{"compound": "IrPTe", "space_group": "P213", "system": "193Ir Mössbauer spectrum", "method": "DFT-r2SCAN", "Ir quadrupole splitting [mm/s]": -0.93, "main component Vzz of the EFG tensor at Ir [×10²¹ V/m²]": -6.05, "EFG asymmetry parameter η at the Ir site": 0.00}
{"compound": "Cd3Zn2TeSe4", "space_group": "Imm2", "method": "r2SCAN+rVV10", "r.m.s. amplitude of vibration of tellurium parallel to the a axis at 298 K [Å]": 0.144, "RMS atomic displacement (Te, b axis, 298 K) [Å]": 0.122, "root mean square atomic displacement (Te, ∥ c, 298 K) [Å]": 0.146, "r.m.s. amplitude of vibration of selenium parallel to the a axis at 298 K [Å]": 0.117, "RMS atomic displacement (Se, b axis, 298 K) [Å]": 0.114, "root mean square atomic displacement (Se, ∥ c, 298 K) [Å]": 0.122}
{"compound": "LaCeCu2O2Te2", "space_group": "Pm", "method": "DFT-r2SCAN", "ΔEf [eV/atom]": -2.05}
{"compound": "Sc3Ni8Au", "space_group": "R3m", "system": "197Au Mössbauer effect", "method": "DFT-r2SCAN", "Au quadrupole splitting [mm/s]": 0.16, "main component Vzz of the EFG tensor at Au [×10²¹ V/m²]": 1.46, "EFG asymmetry parameter η at the Au site": 0.00}
{"compound": "TbPtSb", "space_group": "F-43m", "system": "interstitial H", "method": "DD-RSH-CAM", "remark": "4f levels left out", "transition level (-/+) above Ev [eV]": 0.12, "transition level (-/+) below Ec [eV]": 0.57}
{"compound": "MgCdTe2", "space_group": "Pmc21", "method": "r2SCAN+rVV10 and r2SCAN", "polaron effective mass mp* (holes) [m_e]": 1.4}
{"compound": "AlV3O9", "space_group": "C2/c", "system": "substitutional Tb on the vanadium site, 8f position, fractional coordinates 0.12, 0.1, 0.18, synthesis conditions most favouring the defect", "method": "r2SCAN with HSE06 band edges", "E_f(q = +2, EF = E_VBM) [eV]": 1.55, "E_f(q = +1, EF = E_VBM) [eV]": 2.78, "E_f(q = -1, EF = E_VBM) [eV]": 7.49, "E_f(q = -2, EF = E_VBM) [eV]": 9.88}
{"compound": "SrSbS2F", "space_group": "P4/nmm", "method": "r2SCAN+rVV10 shifted to the HSE06 gap", "α_dir(589 nm) [per μm]": 60}
{"compound": "La2AuIn2", "space_group": "C2/m", "system": "197Au Mössbauer effect", "method": "DFT-r2SCAN", "Au quadrupole splitting [mm/s]": 1.84, "main component Vzz of the EFG tensor at Au [×10²¹ V/m²]": 17.2, "EFG asymmetry parameter η at the Au site": 0.23}
{"compound": "R-3m Ge4As2Te7(0001) on P21/m V2O5(001)", "method": "r2SCAN+rVV10 with HSE06 band edges", "VBO (Ge4As2Te7 relative to V2O5) [eV]": 2.62, "CBO (Ge4As2Te7 relative to V2O5) [eV]": -0.09}
{"compound": "C22H18Cr2HgO10", "space_group": "P-1", "method": "r2SCAN+rVV10", "absolute value of the nuclear quadrupole coupling constant of mercury [MHz]": 559, "highest NQR transition frequency for Hg [MHz]": 280}
{"compound": "antimony(0001)/lithium phosphate (010) (lithiophosphate type) stack", "method": "r2SCAN+rVV10", "metal–substrate distance [Å]": 2.99}
{"compound": "Sr4RhTaO8", "space_group": "Cmmm", "system": "substitutional W on the Ta site", "method": "r2SCAN with HSE06 band edges", "emission FWHM at 300 K for hole capture in charge state 0 [eV]": 0.55}
{"compound": "Sr4CaTe5", "space_group": "I4/mmm", "method": "HSE06 + spin-orbit coupling", "undoped electrical conductivity over relaxation time along the a axis at 900 K [×10¹⁸ per Ω m s]": 1.7e-05, "undoped electrical conductivity over relaxation time along the c axis at 900 K [×10¹⁸ per Ω m s]": 1.3e-05}
{"compound": "Ba(N3)Cl", "space_group": "P21/m", "system": "T/K = 300", "method": "DFT-r2SCAN", "percentage contribution of four-phonon processes to the scattering of heat-carrying phonons": 6, "Wigner coherence term as a percentage of total κL": 8}
{"compound": "gold (Au)", "space_group": "R-3m", "system": "197Au Mössbauer effect", "method": "DFT-r2SCAN", "Au quadrupole splitting [mm/s]": 0.12}
{"compound": "K2Hg2PtCl8", "space_group": "C2/m", "method": "r2SCAN+rVV10", "main component Vzz of the EFG tensor at Hg [×10²¹ V/m²]": -49.8, "EFG asymmetry parameter η at the Hg site": 0.34}
{"compound": "CaV4O10", "space_group": "Pmm2", "method": "r2SCAN+U", "S_vib at 50 K [J/(mol K)]": 16}
{"compound": "Ag3SbSe2S2", "space_group": "C2", "system": "N on Se's site", "method": "DFT-HSE06", "acceptor level (-/0) above Ev [eV]": 0.45, "acceptor level (-/0) below Ec [eV]": 0.63}
{"compound": "lithium hexatitanate (Li2Ti6O13)", "space_group": "C2/m", "method": "DFT-r2SCAN", "one-dimensional rms displacement of Li atoms at 298 K [Å]": 0.150, "one-dimensional rms displacement of Ti atoms at 298 K [Å]": 0.067, "one-dimensional rms displacement of O atoms at 298 K [Å]": 0.085}
{"compound": "low-temperature monoclinic barium bismuth oxide", "space_group": "P21/c", "method": "HSE06 + spin-orbit coupling", "Seebeck coefficient along the maximum-conductivity direction at zero doping and T = 300 K [μV/K]": -402, "Seebeck coefficient S of the undoped material at 300 K along the axis of second-highest conductivity [μV/K]": -2, "Seebeck coefficient S of the undoped material at 600 K along the axis of second-highest conductivity [μV/K]": -10}
{"compound": "EuNi4B", "space_group": "P6/mmm", "method": "r2SCAN+U", "Curie point temperature [K]": 70, "mean-field transition temperature TMF [K]": 105, "paramagnetic Curie–Weiss temperature [K]": 105, "magnon bandwidth W [meV]": 12}
{"compound": "Rb7N12Cl", "space_group": "R-3", "method": "DFT-r2SCAN", "energy above the hull (EAH) [meV/atom]": 46}
{"compound": "a-Sb0.33Se0.67", "method": "r2SCAN+rVV10", "electronic dielectric constant εel": 9.79, "ε(0)": 22.4}